Crystal & Space group & Case & Method & Remark & Substitution energy E_sub [eV] \\
\hline
cubic strontium titanate & - & Bi atom occupying a Sr lattice site (Bi_{Sr}), 1 out of 8 & PBEsol & - & 5.55 \\
rhombohedral lanthanum titanium trioxide & #167 & Cl atom occupying an O lattice site (Cl_{O}), 1 out of 18 & r²SCAN & - & 4.59 \\
tetragonal BaLa2S4 & #122 & Sb atom occupying a S lattice site (Sb_{S}), 1 out of 16 & PBEsol & doubtful & 3.41 \\
monoclinic TiSn3S4Te4 & #8 & I atom occupying a Te lattice site (I_{Te}) (site 1 of 3), 1 out of 8 & MACE-MPA-0 (machine-learned potential) & - & -0.46 \\
Mg5P8 & C2/m & Ca substituting for Mg (site 3 of 3), 1 in 10 & LDA & doubtful: it includes the strain energy of another functional's geometry & -1.28 \\
tetragonal Nb6VPd & #139 & W atom occupying a vanadium lattice site (W_{V}), 1 out of 4 & r²SCAN & - & -0.12 \\
monoclinic LaRuSi2 & #11 & Ba atom occupying a La lattice site (Ba_{La}), 1 out of 8 & SevenNet-l3i5 (machine-learned potential) & - & 1.56 \\
tetragonal SrIr2Ge2 & #139 & Ru atom occupying an Ir lattice site (Ru_{Ir}), 1 out of 10 & HSE06 & - & 0.17 \\
tetragonal Pt3Al & #127 & Ag atom occupying an Al lattice site (Ag_{Al}), 1 out of 8 & HSE06 & doubtful & 3.89 \\
rhombohedral ScZn3InO6 & #160 & Al atom occupying a Zn lattice site (Al_{Zn}) (site 3 of 3), 1 out of 9 & r²SCAN & - & -2.63 \\
hexagonal Mo2Ru3Ni3 & #187 & Pt atom occupying a Ru lattice site (Pt_{Ru}), 1 out of 9 & PBEsol & - & -0.62 \\
NiAu7 & Fm-3m & Pt substituting for Au (next to 10 Au and 2 Ni), 1 in 28 & WC & doubtful: it includes the strain energy of another functional's geometry & 0.06 \\